1. MgZnSi [F-43m], on the lattice of MgZnGa: GAM lowest optical phonon at the zone centre (negative if imaginary) 134.8 cm⁻¹